First-principles data

| Compound | Symmetry | Case | Theory | Remark | Formation energy [eV per atom] |
|---|---|---|---|---|---|
| Co4ZnGa3 | #166 | - | optB86b-vdW | doubtful: it includes the strain energy of another functional's geometry | -0.27 |
| MgSc3O | Cmcm | - | optB88-vdW | doubtful: it includes the strain energy of another functional's geometry | -1.34 |
| DyInCu3Au | #160 | - | GAM | doubtful: it includes the strain energy of another functional's geometry | -0.18 |
| Cs2NpI6 | Fm-3m | - | r²SCAN | - | -1.70 |
| L12 NbRu3 | #221 | - | RPA@PBEsol | doubtful: it includes the strain energy of another functional's geometry | -0.13 |
| AlGa3TeSeS2 | #1 | P1 chemical order, 50% hetero-pairs | rev-vdW-DF2 | doubtful: it relaxed to a cell whose proportions differ from the given one's by over 8% | -0.61 |
| Mn5Co | #189 | - | GGA-PBEsol | - | -0.06 |
| NiCu2Al4 | Cmmm | - | MACE-MPA-0 (machine-learned potential) | - | -0.32 |
| CdCu4In | F-43m | - | r²SCAN-L | doubtful: it includes the strain energy of another functional's geometry | 0.00 |
| Sc2Pt2Al | #71 | - | OFR2 | - | -1.15 |
| In5AlAs4Sb2 | P3m1 | - | GGA-PBEsol | - | -0.15 |
| Sn2ZrS3Te3 | P3m1 | - | HSE | doubtful: it includes the strain energy of another functional's geometry | -0.59 |